Calculated properties

GGA-PBEsol predicts that the (150) surface of LaAgSi2 (Cmcm) has a surface energy of 1.13 J/m2. RPBE gives W3B2 (P4/mbm) (remark: +0.95 eV on another face) an adsorption energy of H less that of OH by RPBE of 0.43 eV. r²SCAN predicts that CsVN2 (Fd-3m) has a magnetic moment of 0.00 μB/atom. r²SCAN predicts that TaW2Si6 (C222) has a magnetic moment of 0.00 μB/atom. r²SCAN gives Th5SiSe5 (C2/m) a shear modulus of 36 GPa and a Young's modulus of 94 GPa. DD-r²SCANH with spin-orbit coupling predicts that CaAg2S2 (P-3m1) has a calculated band gap of 2.20 eV. RPBE predicts that InGaBi2 (I-42d) (remark: relaxed again to a volume 11% larger than its try's) has an adsorption energy of O by RPBE of 0.69 eV, an adsorption energy of CO by RPBE of -0.09 eV and an adsorption energy of O less that of CO by RPBE of 0.78 eV. r²SCAN for the defects, against the other code's G0W0 band edges gives PbGe(BO3)2 (R-3) a p-type doping limit above G0W0's valence-band top of 1.78 eV.